| compound | system | functional | remark | result |
|---|---|---|---|---|
| Se adatom on free-standing monolayer GaSe | - | rev-vdW-DF2 | such values missed their lab check | transition level ε(+2/+1) measured from the VBM -0.72 eV; transition level ε(+2/+1) measured down from the CBM 2.58 eV; Fermi-level position of the +2/+1 charge-state transition, with the vacuum level as zero -6.74 eV |
| baddeleyite-type hafnia | oxygen vacancy complexed with hafnium-site zirconium, on the O site with 4 Hf neighbours at a mean 2.20 Å, net spin 1 μB at charge +1 and 0 μB at charge 0, in a metastable form at charge +1 | DFT-r2SCAN | this method missed its lab check | transition level ε(+1/0) measured from the VBM 2.91 eV; transition level ε(+1/0) measured down from the CBM 1.68 eV |
| P_S in free-standing monolayer 2H-WS2 | - | dielectric-dependent range-separated hybrid r²SCAN | depends on the cell's size; a charge is only barely stable; such values missed their lab check | transition level ε(+1/0) measured from the VBM 0.04 eV; transition level ε(+1/0) measured down from the CBM 2.89 eV; Fermi-level position of the +1/0 charge-state transition, with the vacuum level as zero -6.39 eV |
| alpha-gallium(III) nitride | gallium vacancy complexed with gallium-site germanium, in its lowest form at each charge | DFT-r2SCAN | not checked against measurements | transition level ε(-1/-2) measured from the VBM 1.42 eV; ∂(ε(-1/-2) − E_VBM)/∂P 5 meV/GPa; pressure coefficient of the (-1/-2) transition level relative to the conduction band, as depth below the CBM 31 meV/GPa |